When monoclinic Pb2O3 (100) grown on tetragonal CuAlSe2 (110) is calculated with r2SCAN+rVV10 with HSE06 band edges, the valence offset (film less substrate) is -1.19 eV and the conduction offset (film less substrate) is -1.51 eV.

We ran r2SCAN+rVV10 on rock-salt NdSb (100) covered by fcc Co (100) and found that its work of separation is 1.94 J/m², its shortest distance across is 2.54 Å and its contact potential is 0.44 eV.